Simulation summary

We ran r2SCAN on BaMgPdGa (R3m) and found that its reflectance dip wavelength is 440 nm and its reflectivity at the dip is 25 %. When Ag7O8(NO3) (Fmm2, no. 42) is calculated with r2SCAN, the reflectance dip wavelength is 700 nm and the reflectivity at the dip is 26 %. We ran r2SCAN on Li2Mg2RuPdSn2 (P-4m2, no. 115) and found that its reflectance dip wavelength is 480 nm and its reflectivity at the dip is 31 %. We ran r2SCAN on Ir3Sn4 (R-3m) and found that its reflectance dip wavelength is 440 nm and its reflectivity at the dip is 42 %. When Ho3Rh3Ga8 (Immm) is calculated with r2SCAN, the reflectance dip wavelength is 480 nm and the reflectivity at the dip is 48 %. When TiRhPdGa intermetallic (I-4m2, no. 119) is calculated with r2SCAN, the reflectance dip wavelength is 480 nm and the reflectivity at the dip is 50 %. We ran r2SCAN on LaPd2Cu intermetallic (R-3m, no. 166) and found that its reflectance dip wavelength is 430 nm and its reflectivity at the dip is 45 %. When Ba3Pt2Ag3 intermetallic (Cmcm, no. 63) is calculated with r2SCAN, the reflectance dip wavelength is 550 nm and the reflectivity at the dip is 38 %. We ran r2SCAN on TiAl5 (Cmmm) and found that its reflectance dip wavelength is 610 nm and its reflectivity at the dip is 62 %. When Y5SiS5 (C2/m) is calculated with r2SCAN, the reflectance dip wavelength is 470 nm and the reflectivity at the dip is 19 %. When ScZr3Ru4 intermetallic (Pmmm, no. 47) is calculated with r2SCAN, the reflectance dip wavelength is 460 nm and the reflectivity at the dip is 46 %. When Ti2MnFe3 intermetallic (R-3m, no. 166) is calculated with r2SCAN, the reflectance dip wavelength is 400 nm and the reflectivity at the dip is 49 %. We ran r2SCAN on Ti2Te (I4/mmm) and found that its reflectance dip wavelength is 550 nm and its reflectivity at the dip is 50 %. We ran r2SCAN on SnTa3Se6 (tin tantalum selenide) (P63/mcm, no. 193) and found that its reflectance dip wavelength is 500 nm and its reflectivity at the dip is 33 %. We ran r2SCAN on Zr5Sb4 (zirconium antimonide) (P63/mcm, no. 193) and found that its reflectance dip wavelength is 430 nm and its reflectivity at the dip is 41 %. When YAlGe (yttrium aluminum germanide) (I4/mmm, no. 139) is calculated with r2SCAN, the reflectance dip wavelength is 510 nm and the reflectivity at the dip is 47 %. We ran r2SCAN on Sr5Zn4Al (P4/mmm) and found that its reflectance dip wavelength is 700 nm and its reflectivity at the dip is 58 %. When Sc4ZrN4 (scandium zirconium nitride) (I4/m, no. 87) is calculated with r2SCAN, the reflectance dip wavelength is 460 nm and the reflectivity at the dip is 19 %. When MgZr3Ir4 intermetallic (R-3m, no. 166) is calculated with r2SCAN, the reflectance dip wavelength is 530 nm and the reflectivity at the dip is 38 %. We ran r2SCAN on Y5ScRh6 intermetallic (Cmmm, no. 65) and found that its reflectance dip wavelength is 460 nm and its reflectivity at the dip is 30 %. When Ca3Mg2Al4 intermetallic (C2/m, no. 12) is calculated with r2SCAN, the reflectance dip wavelength is 460 nm and the reflectivity at the dip is 56 %. When TaNb2Sb (tantalum niobium antimonide) (P42/mmc, no. 131) is calculated with r2SCAN, the reflectance dip wavelength is 620 nm and the reflectivity at the dip is 54 %. When Ca3Pd2Ge4 (calcium palladium germanide) (C2/m, no. 12) is calculated with r2SCAN, the reflectance dip wavelength is 520 nm and the reflectivity at the dip is 43 %. When InSn5 intermetallic (Cmmm, no. 65) is calculated with r2SCAN, the reflectance dip wavelength is 700 nm and the reflectivity at the dip is 82 %. We ran r2SCAN on YNb2Ru2 intermetallic (I4/mmm, no. 139) and found that its reflectance dip wavelength is 510 nm and its reflectivity at the dip is 46 %. When LaAl3Ge3 (lanthanum aluminum germanide) (R-3, no. 148) is calculated with r2SCAN, the reflectance dip wavelength is 630 nm and the reflectivity at the dip is 45 %. When Mg2HfZr intermetallic (P21/m, no. 11) is calculated with r2SCAN, the reflectance dip wavelength is 700 nm and the reflectivity at the dip is 58 %. When BaPd5Al2 intermetallic (Immm, no. 71) is calculated with r2SCAN, the reflectance dip wavelength is 510 nm and the reflectivity at the dip is 52 %. When Ba3Zn11 (Immm) is calculated with r2SCAN, the reflectance dip wavelength is 540 nm and the reflectivity at the dip is 52 %. We ran r2SCAN on Sr8Au3In4N5 (strontium gold indium nitride) (Immm, no. 71) and found that its reflectance dip wavelength is 570 nm and its reflectivity at the dip is 40 %. We ran r2SCAN on LaB2C2 (P4/mbm, no. 127) and found that its reflectance dip wavelength is 740 nm and its reflectivity at the dip is 21 %. When Sr2Ge2Si (C2/m, no. 12) is calculated with r2SCAN, the reflectance dip wavelength is 700 nm and the reflectivity at the dip is 37 %.